Within DFT-PBEsol, cubic Ni3CoSe4 [P-43m] is found to have a mean density of states in a window of roughly ±0.2 eV centred on E_F of 0.763 states/eV per atom, a spin polarization near the Fermi level of 31.34 %, a Voigt–Reuss–Hill shear modulus of 20.55 GPa, a Hill-averaged Young's modulus of 54.21 GPa, a second-order elastic constant C11 of 83.91 GPa and a second-order elastic constant C12 of 32.84 GPa.
monoclinic ScLu3Ge4 [Cm] was studied in rev-vdW-DF2, where its mean density of states in a window of roughly ±0.2 eV centred on E_F equals 0.458 states/eV per atom.
rhombohedral InAu5 [R32] was studied in DFT-HSE06, where its mean density of states in a window of roughly ±0.2 eV centred on E_F equals 0.270 states/eV per atom.
Within mBEEF, rhombohedral Ni5Fe3 [R-3m] (+1.6% biaxial strain in the (0001) plane) is found to have a mean density of states in a window of roughly ±0.2 eV centred on E_F of 0.874 states/eV per atom, a spin polarization near the Fermi level of -68.38 % and a maximum local spin moment of 2.850 Bohr magnetons.
Within DFT-PBEsol, tetragonal Ga5ZnRu4 [P4/mmm] is found to have a mean density of states in a window of roughly ±0.2 eV centred on E_F of 0.578 states/eV per atom, a second-order elastic constant C11 of 266.7 GPa, a second-order elastic constant C12 of 153.5 GPa, a second-order elastic constant C13 of 134.0 GPa and a second-order elastic constant C33 of 292.3 GPa.
tetragonal InIrTcTa [P42/mmc] was studied in LDA (VWN), where its mean density of states in a window of roughly ±0.2 eV centred on E_F equals 0.166 states/eV per atom.
Within BLYP, ScPd6Sb [P4/mmm] (+2.4% biaxial strain in the (100) plane) is found to have a mean density of states in a window of roughly ±0.2 eV centred on E_F of 0.382 states/eV per atom.
Within r²SCAN+SOC, tetragonal MnZr2 [I4/mmm] is found to have a mean density of states in a window of roughly ±0.2 eV centred on E_F of 1.133 states/eV per atom.
Within DFT-PBEsol, rhombohedral Ga2InBSb4 [R3m] is found to have a mean density of states in a window of roughly ±0.2 eV centred on E_F of 0.083 states/eV per atom, a Voigt–Reuss–Hill shear modulus of 29.22 GPa, a Hill-averaged Young's modulus of 74.47 GPa, a second-order elastic constant C11 of 91.97 GPa, a second-order elastic constant C12 of 34.96 GPa and a second-order elastic constant C13 of 30.58 GPa.
tetragonal Rh4VTi3 [I4/mmm] was studied in HISS, where its mean density of states in a window of roughly ±0.2 eV centred on E_F equals 0.456 states/eV per atom, its spin polarization near the Fermi level equals -22.03 % and its maximum local spin moment equals 2.248 Bohr magnetons.
Within TASK, monoclinic BiPbTe3 [P21/m] is found to have a mean density of states in a window of roughly ±0.2 eV centred on E_F of 0.347 states/eV per atom.
Within TM, tetragonal NbNaCs2OF5 [I4mm] (-1% uniaxial strain along [110]) is found to have a mean density of states in a window of roughly ±0.2 eV centred on E_F of 0.544 states/eV per atom.